## bare Ru(0001), O atom (bonded to C, and to 2 Ru of the surface) of intact adsorbed benzaldehyde, coverage 0.99 per nm²
RPBE ΔSCF on r2SCAN+rVV10 geometries results
remark: its lab check passed, but had no case like this
O 1s BE (vs. E_F, one-point calibration to experiment): 530.55 eV

## H-terminated Si(100)-(2×1) (one H per dimer atom), O atom (in C3H7O; bonded to C, and to Si of the surface) of reacted acetone (turned into C3H7O (with H from the slab, on Si)), θ = 0.85 nm⁻²
r2SCAN ΔSCF on r2SCAN+rVV10 geometries results
remark: other products may be lower
O 1s core-electron binding energy (CEBE) from the adsorbate-free substrate's vacuum level on a scale anchored to one measured line: 536.08 eV

## hydroxylated α-cristobalite SiO₂(101) (single silanols, 4.9 OH/nm²), O atom (in C6H20HfN3O3Sn; bonded to H and Sn; accepting an H bond from O) of the adsorbed product of the step Sn-O-H* + Hf(NMe2)4 → Sn-O-Hf(NMe2)3* + HNMe2 (earlier: SnCl4 binds at O-H and loses Cl as HCl, then H2O replaces the grafted group's Cl with OH, releasing HCl (three times)), θ = 0.61 nm⁻²
HSE06 ΔSCF on r2SCAN+rVV10 geometries results
remark: its lab check passed, but had no case like this; the product may have lower forms
O 1s core-electron binding energy (CEBE) from the adsorbate-free substrate's vacuum level on a scale anchored to one measured line: 537.69 eV
O 1s core-level shift with respect to the substrate line: -0.26 eV

## hydroxylated monoclinic HfO₂(1̄11) surface (2.3 terminal OH/nm², 2.3 bridging OH/nm²), O atom (in C8H8O2Ru; bonded to C) of the adsorbed product of the step Ru(chd)(CO)3 → Ru(chd)(CO)2* + CO (chd = 1,3-cyclohexadiene), θ = 0.76 nm⁻²
HSE06 ΔSCF on r2SCAN+rVV10 geometries results
remark: its lab check passed, but had no case like this; the product may have lower forms
O 1s core-electron binding energy (CEBE) from the adsorbate-free substrate's vacuum level on a scale anchored to one measured line: 538.27 eV
O 1s core-level shift with respect to the substrate line: 3.07 eV

## bare α-Al2O3(0001), surface O atom (bonded to 2 Al, and to Nb of the adsorbate; 0.3 Å above the adsorbate-free surface's top heavy atom) beside reacted NbCl5 (split into Cl4Nb (on Al and O) and Cl (on Al)), coverage 0.73 per nm²
PBEsol ΔSCF on r2SCAN+rVV10 geometries results
remark: its lab check passed, but had no case like this; other products may be lower
O 1s core-electron binding energy (CEBE) from the adsorbate-free substrate's vacuum level on a scale anchored to one measured line: 536.45 eV
O 1s core-level shift with respect to the substrate line: 0.99 eV

## hydroxylated wurtzite ZnO(0001) with a bridging OH density of 5.6 × 10¹⁴ cm⁻², O atom (in C2H5O3Zn; bonded to O and Zn) of the adsorbed product of the step O-ZnEt* + O3 → O-Zn(OOOEt)* (earlier: ZnEt2 binds at O-H and loses Et as C2H6), θ = 0.92 nm⁻²
PBEsol ΔSCF on r2SCAN+rVV10 geometries results
remark: its lab check passed, but had no case like this; the slab has an unscreened polarization field; the slab's own field lowers the top's lines by roughly 0.2 eV against the substrate's; the product may have lower forms
O 1s core-electron binding energy (CEBE) from the adsorbate-free substrate's vacuum level on a scale anchored to one measured line: 535.18 eV
O 1s core-level shift with respect to the substrate line: 1.65 eV

## GaAs(110) with coadsorbed OH and H, one on each first-layer Ga and As atom, respectively, surface O atom (bonded to H and Ga, and to Hf of the adsorbate; level with the adsorbate-free surface's top heavy atom) beside the adsorbed product of the step O-H* + HfCl4 → O-HfCl3* + HCl, θ = 0.74 nm⁻²
r2SCAN ΔSCF on r2SCAN+rVV10 geometries results
remark: its lab check passed, but had no case like this; the surface is metastable, as it has a lower form; the product may have lower forms
O 1s core-electron binding energy (CEBE) from the adsorbate-free substrate's vacuum level on a scale anchored to one measured line: 536.72 eV

## bare anatase TiO2(001), surface O atom (bonded to 2 Ti; level with the surface's top heavy atom; one of 9 alike)
r2SCAN ΔSCF on r2SCAN+rVV10 geometries results
remark: the real surface's full reconstruction is left out
vacuum-referenced O 1s core-level binding energy calibrated against one experimental peak: 534.50 eV
O 1s core-level shift with respect to the substrate line: -0.62 eV
O 1s initial-state shift vs. the substrate line: -0.70 eV
final-state contribution to the O 1s core-level shift relative to the substrate peak: 0.08 eV

## ZrO₂(1̄11) (monoclinic, hydroxylated, bridging OH at 4.5 nm⁻²), O atom (in CH3O3S; bonded to S, and to Zr of the surface; one of 3 alike) of the adsorbed product of the step OH* + MeSO3H → O3SMe* + H2O, θ = 0.75 nm⁻²
HSE06 ΔSCF on r2SCAN+rVV10 geometries results
remark: its lab check passed, but had no case like this; the product may have lower forms
O 1s core-electron binding energy (CEBE) from the adsorbate-free substrate's vacuum level on a scale anchored to one measured line: 537.13 eV
O 1s core-level shift with respect to the substrate line: 2.50 eV

## 1.5% biaxially compressed SiO₂/Si(001), mean line of the regular O atoms inside the amorphous SiO2 in a stack
HSE06 ΔSCF results
remark: one small model of the interface
binding energy of the oxygen 1s core level with respect to the top of the silicon valence band, calibrated on one measured line: 532.43 eV

## amorphous HfO2 between Pt(111) electrodes, O atom (bonded to 3 Hf at 2.08 to 2.53 Å and 1 Pt at 2.12 Å; 2.2 Å into the amorphous HfO2 from the electrode's outer plane) in a stack
PBEsol ΔSCF on r2SCAN geometries results
remark: atoms' shifts narrowly missed their lab check; one small model of the interface; the stack has a lower, rebuilt form; the oxide's binding energies are probably too high
O 1s BE (vs. E_F, calibrated to one measured line): 529.64 eV

## uncovered (111) face of platinum, O atom (in C5MoO5; bonded to C; O-C 1.16 Å; one of 3 alike) of the adsorbed product of the step Mo(CO)6 → Mo(CO)5* + CO*, θ = 0.94 nm⁻²
PBEsol ΔSCF on r2SCAN+rVV10 geometries results
remark: its lab check passed, but had no case like this; the program warned about the relaxation's electronic state; the product may have lower forms
O 1s BE (vs. E_F, one-point calibration to experiment): 531.05 eV

## bare hexagonal La₂O₃(0001) surface, surface O atom (bonded to 4 La; 1.0 Å below the adsorbate-free surface's top heavy atom) beside the adsorbed product of the step SiMe3(NMe2) → SiMe3* + NMe2*, θ = 0.83 nm⁻²
PBEsol ΔSCF on r2SCAN+rVV10 geometries results
remark: its lab check passed, but had no case like this; the product may have lower forms; a little less sure, as it converged slowly
O 1s core-electron binding energy (CEBE) from the adsorbate-free substrate's vacuum level on a scale anchored to one measured line: 533.24 eV

## bare NiAl(110), O atom (bonded to C; O-C 1.17 Å) of intact adsorbed Co(CO)3(NO), coverage 1.08 per nm²
RPBE ΔSCF on r2SCAN+rVV10 geometries results
remark: its lab check passed, but had no case like this
O 1s BE (vs. E_F, one-point calibration to experiment): 531.35 eV

## uncovered (0001) face of cobalt, O atom (in OH; bonded to H, and to 3 Co of the surface; one of 2 alike) of reacted H2O2 (split into 2 × OH (on Co)), θ = 1.19 nm⁻²
RPBE ΔSCF on r2SCAN+rVV10 geometries results
remark: other products may be lower
O 1s BE (vs. E_F, one-point calibration to experiment): 531.63 eV

## adsorbate-free cubic-phase TaN(100) with structural distortion, O atom (bonded to H and O; donating an H bond to N) of intact adsorbed H2O2, θ = 0.65 nm⁻²
PBEsol ΔSCF on r2SCAN+rVV10 geometries results
remark: its lab check passed, but had no case like this; the thin slab distorts; the surface is metastable, as it has a lower form; the slab is probably too thin, so it may be 0.4 eV off; at best metastable, as a reacted form is lower
O 1s BE (vs. E_F, one-point calibration to experiment): 531.87 eV

## bare amorphous InGaZnO4, O atom (bonded to N) of intact adsorbed N2O, coverage 0.86 per nm²
HSE06 ΔSCF on r2SCAN+rVV10 geometries results
remark: its lab check passed, but had no case like this; one small patch, and a learned potential made the glass; less sure, as electrons probably drifted into a level that the hole pulls down
O 1s core-electron binding energy (CEBE) from the adsorbate-free substrate's vacuum level on a scale anchored to one measured line: 541.73 eV
O 1s core-level shift with respect to the substrate line: 5.68 eV

## bare β-Ga2O3(010), surface O atom (bonded to 2 Ga, and to Mo of the adsorbate; 0.1 Å above the adsorbate-free surface's top heavy atom) beside the adsorbed product of the step MoO2Cl2 → MoO2Cl* + Cl*, coverage 0.73 per nm²
HSE06 ΔSCF on r2SCAN+rVV10 geometries results
remark: its lab check passed, but had no case like this; the surface is metastable, as it has a lower form; the product may have lower forms
O 1s core-electron binding energy (CEBE) from the adsorbate-free substrate's vacuum level on a scale anchored to one measured line: 537.42 eV
O 1s core-level shift with respect to the substrate line: 1.13 eV

## amorphous HfO2 between TaN(001) electrodes, O atom (bonded to 4 Hf at 2.12 to 2.29 Å; 4.1 Å into the amorphous HfO2 from the electrode's outer plane) in a stack
PBEsol ΔSCF on r2SCAN geometries results
remark: atoms' shifts narrowly missed their lab check; one small model of the interface; the oxide's binding energies are probably too high
O 1s BE (vs. E_F, calibrated to one measured line): 531.76 eV

## uncovered (111) face of copper, O atom (in O2; bonded to O, and to 2 Cu of the surface) of reacted O3 (split into O2 (on Cu) and O (on Cu)), θ = 1.14 nm⁻²
RPBE ΔSCF on r2SCAN+rVV10 geometries results
remark: other products may be lower
O 1s BE (vs. E_F, one-point calibration to experiment): 530.51 eV

## amorphous Y2O3 on amorphous SiO2, mean line of the regular O atoms inside the amorphous SiO2 in a stack
r2SCAN ΔSCF on HSE06 geometries results
remark: one small model of the interface; includes this model's interface dipole
O 1s peak position (binding energy, amorphous Y₂O₃ VBM at zero, calibrated to one experimental peak): 531.04 eV

## uncovered (111) face of iridium, O atom (bonded to C, and to Ir of the surface) of intact adsorbed EtCOOH, θ = 0.98 nm⁻²
r2SCAN ΔSCF on r2SCAN+rVV10 geometries results
remark: its lab check passed, but had no case like this
O 1s BE (vs. E_F, one-point calibration to experiment): 532.13 eV

## dimerized (100) face of Si₀.₅Ge₀.₅, each dimer carrying OH on its silicon atom and H on its germanium atom, with the OH groups zigzagging from side to side along the row, O atom (in C5H8O2; bonded to C, and to Si of the surface; accepting an H bond from O) of reacted acetylacetone (enol) (inserted into a surface Ge-Si bond), θ = 0.82 nm⁻²
HSE06 ΔSCF on r2SCAN+rVV10 geometries results
remark: one random arrangement of the alloy; other products may be lower
O 1s core-electron binding energy (CEBE) from the adsorbate-free substrate's vacuum level on a scale anchored to one measured line: 536.22 eV